First-principles data

## AB-type thermal ALD of Rh on the Rh(111) surface (A = Rh(hfac)(CO)₂, B = NH₃), doses: 10 Pa for 2 s then 100 Pa for 10 s, with 5 s purges, hfac: hexafluoroacetylacetonate
a mean-field microkinetic model on RPBE//rev-vdW-DF2 (worse than guessing on published processes) results
remark: this model missed its lab check; the model has no sink for the precursor's carbon, so any that stays limits growth; no growth of Rh, with solid C favoured; that may be false, as this functional puts deposition too far uphill; not yet steady
net GPC (Rh, 200 °C): 0.0057 atoms/nm²
net GPC (Rh, 300 °C): 0.0052 atoms/nm²
net GPC (Rh, 400 °C): 0.014 atoms/nm²